Within r2SCAN+rVV10, a free-standing (011) slab of polar orthorhombic (Pca21) ZrO2 with 8 cation layers (polar axis along c, under +3% biaxial strain, 1 OH⁻ adsorbed on the positive surface and 1 H⁺ on the negative surface per 40 Å² cell) (remark: not checked against measurements) is found to have a cation Bader charge averaged over cation layer 1 (layer 1 at the positive polar face) of 2.63 e, a cation Bader charge averaged over cation layer 2 (layer 1 at the positive polar face) of 2.66 e, a cation Bader charge averaged over cation layer 3 (layer 1 at the positive polar face) of 2.67 e, a cation Bader charge averaged over cation layer 4 (layer 1 at the positive polar face) of 2.67 e, a cation Bader charge averaged over cation layer 5 (layer 1 at the positive polar face) of 2.68 e and a cation Bader charge averaged over cation layer 6 (layer 1 at the positive polar face) of 2.67 e.
Within r2SCAN+rVV10, a free-standing (101) film of 16 cation layers cut from polar orthorhombic (Pca21) Hf0.5Zr0.5O2 (polar axis c, Hf and Zr in alternate planes, bare) (remark: not checked against measurements; it may have no barrier to the lower form; only metastable) is found to have a cation Bader charge averaged over cation layer 1 (layer 1 at the positive polar face) of 2.57 e, a cation Bader charge averaged over cation layer 2 (layer 1 at the positive polar face) of 2.65 e, a cation Bader charge averaged over cation layer 3 (layer 1 at the positive polar face) of 2.67 e, a cation Bader charge averaged over cation layer 4 (layer 1 at the positive polar face) of 2.67 e, a cation Bader charge averaged over cation layer 5 (layer 1 at the positive polar face) of 2.67 e and a cation Bader charge averaged over cation layer 6 (layer 1 at the positive polar face) of 2.67 e.
Within r2SCAN+rVV10, an m-HfO2 (001) slab in vacuum (P21/c, 6 cation layers) (after adsorption of 2 HF per 26 Å² on each of the two surfaces) (remark: not checked against measurements; sensitive to the arrangement of H) is found to have a mean QTAIM charge of the cations in cation plane 1 from the surface with the higher vacuum level of 2.70 e, a mean QTAIM charge of the cations in cation plane 2 from the surface with the higher vacuum level of 2.65 e, a mean QTAIM charge of the cations in cation plane 3 from the surface with the higher vacuum level of 2.65 e, a mean QTAIM charge of the cations in cation plane 4 from the surface with the higher vacuum level of 2.65 e, a mean QTAIM charge of the cations in cation plane 5 from the surface with the higher vacuum level of 2.65 e and a mean QTAIM charge of the cations in cation plane 6 from the surface with the higher vacuum level of 2.71 e.